compound, case, functional, remark, result
SiMe3(OMe) adsorbed on bare W(110), "molecular adsorbate, areal density 0.88 nm⁻²", r2SCAN+rVV10, -, net Bader charge of the adsorbate -0.08 e; ΔΦ_ads -1.36 eV
"Si2H6/Si(111):H, with each top-layer Si bonded to a single H", "molecular adsorbate, areal density 0.87 nm⁻²", r2SCAN+rVV10, some Bader basins are ill defined, net Bader charge of the adsorbate 0.00 e
"PH3 adsorbed on TiN(111), with a full layer of O in the places of the next N", "coverage 1.08 per nm², intact", r2SCAN+rVV10, an idealized termination, net Bader charge of the adsorbate 0.02 e; ΔΦ_ads -0.10 eV
SiMe2(NMe2)2 adsorbed on amorphous HfO2 with 6.7 OH per nm², "molecular adsorbate, areal density 0.84 nm⁻²", r2SCAN+rVV10, "one small patch, and a learned potential made the glass", net Bader charge of the adsorbate 0.03 e; adsorption-induced vacuum level shift -0.35 eV
NH precursor or reactant on a fluorinated α-Al2O3(0001) surface with 15.3 bridging fluorine atoms per nm², "molecular adsorbate, areal density 0.73 nm⁻²", r2SCAN+rVV10, "at best metastable, as a reacted form is lower in r2SCAN+rVV10", "net Bader charge of the adsorbate 0.01 e; adsorption-induced vacuum level shift 0.19 eV; adsorbate magnetic moment, Hirshfeld spin analysis, magnitude 1.97 μ_B"
EtCOOH adsorbed on bare Rh(111), "molecular adsorbate, areal density 1.01 nm⁻²", r2SCAN+rVV10, -, net Bader charge of the adsorbate 0.01 e; ΔΦ_ads -1.03 eV
H2O on amorphous InGaZnO4 with 6.9 OH/nm², "molecular adsorbate, areal density 0.86 nm⁻²", r2SCAN+rVV10, "one small patch, and a learned potential made the glass; the surface is metastable, as it has a lower form", net Bader charge of the adsorbate 0.00 e; adsorption-induced vacuum level shift -0.13 eV
MeCp-precovered Ir(111) (1.2 ligands/nm²) with adsorbed NH2, simulation cell of 1.61 nm² in the surface plane, rev-vdW-DF2, -, net Bader charge of the adsorbate -0.23 e; work-function difference between the surface with and without the adsorbate -0.30 eV; ω_max of the adsorbate (harmonic) 3424 1/cm
H2O on Ru(0001) precovered with 1.3 ethylbenzene molecules per nm², "1.59 nm² cell, PhEt: ethylbenzene", rev-vdW-DF2, -, net Bader charge of the adsorbate -0.02 e; work-function difference between the surface with and without the adsorbate -0.07 eV; ω_max of the adsorbate (harmonic) 3475 1/cm
Mo(CO)2(NO) adsorbate on Mo(321), -, rev-vdW-DF2, "some starts fell apart, so it may be short-lived", net Bader charge of the adsorbate -3.39 e; work function change upon adsorption at one adsorbate per 1.11 nm² 0.25 eV; ω_max of the adsorbate (harmonic) 993 1/cm
CH3C* on Si-terminated NbSi2(10-12), -, rev-vdW-DF2, -, net Bader charge of the adsorbate -1.63 e; work function change upon adsorption at one adsorbate per 1.53 nm² -0.15 eV; ω_max of the adsorbate (harmonic) 2972 1/cm
MoCl2 on the Mo/Si-terminated (110) surface of tetragonal MoSi2, -, rev-vdW-DF2, -, net Bader charge of the adsorbate -0.69 e; work function change upon adsorption at one adsorbate per 1.25 nm² 0.09 eV; ω_max of the adsorbate (harmonic) 335 1/cm